DFT results

- A15 Mo3Sn (Pm-3n): PBEsol+DMFT largest screened d-shell local moment in the paramagnetic phase 0.095 Bohr magnetons, largest instantaneous d-shell moment m_inst 1.768 Bohr magnetons, quasiparticle mass renormalization 1.120
- CaNi3ZnAl (P2/m): PBEsol+DMFT largest screened d-shell local moment in the paramagnetic phase 0.086 Bohr magnetons, largest instantaneous d-shell moment m_inst 0.964 Bohr magnetons, quasiparticle mass renormalization 1.286
- ordered Mo0.5W0.5TiSi2 (Pmm2): PBEsol+DMFT largest screened d-shell local moment in the paramagnetic phase 0.116 Bohr magnetons, largest instantaneous d-shell moment m_inst 1.730 Bohr magnetons, quasiparticle mass renormalization 1.108
- TaRu3 (P63/mmc): PBEsol+DMFT largest screened d-shell local moment in the paramagnetic phase 0.119 Bohr magnetons, largest instantaneous d-shell moment m_inst 1.537 Bohr magnetons, quasiparticle mass renormalization 1.164
- ZrTa2NbB4 (Pmm2): PBEsol+DMFT largest screened d-shell local moment in the paramagnetic phase 0.039 Bohr magnetons, largest instantaneous d-shell moment m_inst 1.681 Bohr magnetons, quasiparticle mass renormalization 1.020
- VTaC2 (R-3m): PBEsol+DMFT largest screened d-shell local moment in the paramagnetic phase 0.174 Bohr magnetons, largest instantaneous d-shell moment m_inst 1.764 Bohr magnetons, quasiparticle mass renormalization 1.184
- Ba4NaCuO6 (C2/m): PBEsol+DMFT largest screened d-shell local moment in the paramagnetic phase 0.000 Bohr magnetons, largest instantaneous d-shell moment m_inst 0.800 Bohr magnetons
- BaIrCoB2 (I-4m2): PBEsol+DMFT largest screened d-shell local moment in the paramagnetic phase 0.095 Bohr magnetons, largest instantaneous d-shell moment m_inst 1.392 Bohr magnetons, quasiparticle mass renormalization 1.149
- Mo2Ta2C3 (C2/m): PBEsol+DMFT largest screened d-shell local moment in the paramagnetic phase 0.076 Bohr magnetons, largest instantaneous d-shell moment m_inst 1.740 Bohr magnetons, quasiparticle mass renormalization 1.059
- MgRh5 (P-62m): PBEsol+DMFT largest screened d-shell local moment in the paramagnetic phase 0.166 Bohr magnetons, largest instantaneous d-shell moment m_inst 1.271 Bohr magnetons, quasiparticle mass renormalization 1.242
- ZrNi2P2 (P-3m1): PBEsol+DMFT largest screened d-shell local moment in the paramagnetic phase 0.084 Bohr magnetons, largest instantaneous d-shell moment m_inst 1.003 Bohr magnetons, quasiparticle mass renormalization 1.212
- rhombohedral LaFeO3 (R-3c): PBEsol+DMFT largest screened d-shell local moment in the paramagnetic phase 4.639 Bohr magnetons, largest instantaneous d-shell moment m_inst 4.671 Bohr magnetons